## tetragonal AlHg₂CuS₄ (space group I4̄), (110)-oriented surface, top layer a half layer of CuHg, then S, from the bulk band edges
r²SCAN results
electron affinity: 5.71 eV

## monoclinic TiGe₂O₆ (space group C2/c), vacancy on the O sublattice (V_O), site 8f at 0.14 0.23 0.24
r²SCAN with HSE06 band edges results
transition level above valence band (+2/0): 3.16 eV
transition level below conduction band (+2/0): 1.97 eV
transition level above valence band (0/-1): 4.24 eV
transition level below conduction band (0/-1): 0.88 eV

## Ta₀.₅Ti₀.₅C (space group Fm3̄m), configurationally random alloy
r²SCAN results
mixing energy: -60.9 meV/atom
interaction parameter: -0.487 eV per shared site
density: 9.85 g/cm³
volume above Vegard's law: 0.4 %

## tetragonal Pd₂Fe (space group I4/mmm), (001)-oriented surface, top layer Pd, then Fe
r²SCAN results
work function: 4.59 eV

## orthorhombic BaKPO₄ (space group Pnma), (100)-oriented surface, top layer Ba, then O
r²SCAN results
surface energy: 0.73 J/m2

## monoclinic V₂TiSe₄ (space group C2/m), (201̄)-oriented surface, top layer Se, then VSe
r²SCAN results
surface energy: 0.29 J/m2

## β-Si3N4 (space group P63/m), (11-20) surface, ending in half a plane of N over Si
r²SCAN results
outer atoms move out from slab middle (N): -0.23 Å

## monoclinic V₂CaO₆ (space group C2/m), (111)-oriented surface, top layer O, then O and O, from the bulk band edges
HSE results
ionization energy: 8.79 eV

## Zn3Mo2O9 (space group P21/m), Nb on Mo's site, site 2e at 0.83 0.25 0.28
DD-RSH-CAM results
remark: further charges may be stable
transition level above valence band (+1/-1): 1.88 eV
transition level below conduction band (+1/-1): 4.65 eV

## Zr2Sb (space group I4/mmm), (101) surface, ending in half a plane of Zr over Zr and Sb
r²SCAN results
surface energy: 1.67 J/m2

## beta-SrCN₂ (space group R3̄m), Li-on-Sr substitution (Li_Sr), in the growth that favours it most
r²SCAN with HSE06 band edges results
remark: further charges may be stable
formation energy with Fermi level in mid gap: 2.02 eV

## orthorhombic Zn₃Y (space group Pnma), (100)-oriented surface, top layer Zn, then Zn
r²SCAN results
surface energy: 1.42 J/m2

## monoclinic Fe₁₀Si (space group C2/m), (010)-oriented surface, top layer Fe₁₀Si, then Fe₁₀Si
r²SCAN results
moment within spheres of topmost atoms (Fe): 2.87 μB

## TiRuP (space group P-62m), (0001) surface, ending in Ti3P over Ru3P2
r²SCAN results
work function: 4.09 eV

## hexagonal Nb₃Te₄ (space group P6₃/m), (101̄0)-oriented surface, top layer Nb, then Te
r²SCAN+rVV10 results
work function: 3.68 eV

## cubic InPt₄Sm (space group F4̄3m), (111)-oriented surface, top layer In, then Pt and, on the other side, top layer 3 Pt, then Sm
r²SCAN results
mean surface energy: 1.42 J/m²
mean tensile surface stress averaged over directions: 1.4 N/m

## hexagonal Sn₃BaO₄ (space group P6̄2c), (213̄0)-oriented surface, top layer Sn (out of Sn₂O₂), then Sn, 2 O, Sn (out of BaSnO), 2 O, 2 Sn (out of Sn₂O₂), Sn and BaO, from the bulk band edges
HSE results
electron affinity: 2.68 eV

## L12 Fe3Al (space group Pm-3m), (111) surface, ending in Fe3Al over Fe3Al
r²SCAN results
moment within spheres of topmost atoms (Fe): 2.79 μB

## cubic CaF₂ (space group Fm3̄m), F–H defect pair (Fᵢ–Hᵢ)
HSE results
transition level above valence band (+1/0): 0.69 eV
transition level below conduction band (+1/0): 8.76 eV
transition level above valence band (0/-2): 6.95 eV
transition level below conduction band (0/-2): 2.50 eV

## beta-Li3TaO4 (space group C2/c), F on O's site, site 8f at 0.2 0.12 0.37
r²SCAN with HSE06 band edges results
remark: further charges may be stable
unpaired electrons (charge +1): 0.00
unpaired electrons (charge 0): 1
unpaired electrons (charge -1): 0.00

## tetragonal CrCoS₂ (space group P4̄m2)
r²SCAN+rVV10 results
layer work function: 5.07 eV
layer net moment: 1 μB per formula unit
layer thickness between outermost nuclei: 2.54 Å
layer strain when freed: -0.4 %
layer spacing in the crystal: 5.05 Å
shortest contact between layers: 3.68 Å

## Ir₀.₃₆₇Ga₀.₆₃₃N (space group P6₃mc), configurationally random alloy
r²SCAN results
remark: Its Ir was calculated without spin, though such an ion may have a moment. In our three tests the state with spin was the lower, so these values may be a wrong state's
mean nearest neighbour distances (Ga–N): 1.95 Å
mean nearest neighbour distances (Ir–N): 2.05 Å

## orthorhombic Ba₅Se₄S (space group Immm), vacancy on the Ba sublattice (V_Ba), site 2a at 0 0 0, in the growth that favours it most
r²SCAN+rVV10 with HSE06 band edges results
remark: further charges may be stable
formation energy with Fermi level in mid gap: 1.26 eV

## hexagonal La₂O₃, N–Zr defect pair (N_O–Zr_La)
PBE0 results
remark: the host may rearrange around N_O–Zr_La(+5); N_O–Zr_La(+5) may not be converged; N_O(+4) may not be converged
binding energy (positive if they attract) (N_O(+4) + Zr_La(+1) → N_O–Zr_La(+5)): 0.45 eV